Calculated properties

compound & space group & case & method & remark & substitution energy E_sub [eV] \\
\hline
Hf2Ir & #227 & Hf-site Ti (TiHf) (6-fold site), 1 in every 16 substituted & DFT-PBEsol & - & -0.1 \\
Co2FeAl & Fm-3m & Zn substituting for Fe, 1 in 8 & DFT-PBEsol & - & 0.3 \\
V2NAs & #194 & vanadium-site Nb (Nb_V), 1 in every 16 substituted & DFT (LDA) & doubtful: it includes the strain energy of another functional's geometry & 0.3 \\
ScAuGa & #157 & Au-site Li (LiAu) (next to 6 Ga and 3 Sc), 1 in every 9 substituted & DFT-PBEsol & - & 1.0 \\
Sn6GeSi5 & #6 & Si-site Sb (SbSi) (site 3 of 5), 1 in every 10 substituted & DFT (LDA) & doubtful: it includes the strain energy of another functional's geometry & 0.4 \\
Ba2Bi2O2Se3 & #12 & Bi-site Sn (SnBi), 1 in every 6 substituted & r2SCAN+D3(BJ)-ATM & doubtful: it includes the strain energy of another functional's geometry & 0.4 \\
LiTbCu2P2 & #12 & Li-site Mg (MgLi), 1 in every 4 substituted & DFT-PBEsol & - & 0.8 \\
calcium titanate-type MgAl2O4 & - & Mg-site Co (CoMg), 1 in every 6 substituted & DFT-HSE06 & - & 2.7 \\
Ti2Pd2InSb & Fdd2 & Sn substituting for In, 1 in 4 & DFT-HSE06 & doubtful: it includes the strain energy of another functional's geometry & -0.1 \\
Rh2AgSe4 & #141 & Se-site Cl (ClSe), 1 in every 16 substituted & TM & doubtful: it includes the strain energy of another functional's geometry & -0.3 \\
TaZn3 & #123 & Ta-site W (WTa), 1 in every 8 substituted & DFT-PBEsol & - & 0.9 \\
Ga5Al2Sb7 & #119 & Sb-site As (AsSb) (site 4 of 4), 1 in every 14 substituted & r2SCAN+SOC & doubtful: it includes the strain energy of another functional's geometry & -0.3 \\
delta-Al3Ni2 & P-3m1 & Fe substituting for Ni, 1 in 18 & DFT-HSE06 & - & 2.6 \\
Mg3N2 & Ia-3 & Cr substituting for Mg, 1 in 24 & DFT-PBEsol & - & 2.2 \\
SrCuTaS4 & P21/m & Mg substituting for Cu, 1 in 4 & r2SCAN+D3(BJ)-ATM & doubtful: it relaxed to a cell whose proportions differ from the given one's by over 8% & -0.6 \\
Ni2Ge & #194 & Ge-site Bi (BiGe), 1 in every 12 substituted & TM & doubtful: it includes the strain energy of another functional's geometry & 2.3 \\